First-principles data

Q: What does DFT (PBEsol) give for Ge2SnTiO6 in P4/mmm?
A: The computed energy band gap is 1.41 eV.

Task: estimate the HSE06@PBE result for the tungsten molybdenum sulfide WMo3S8 in Cm, monoclinic (+1% uniaxial deformation along [010]) (remark: doubtful: the k-points may have missed a band edge, or a crossing of bands).
Answer: computed energy band gap 1.30 eV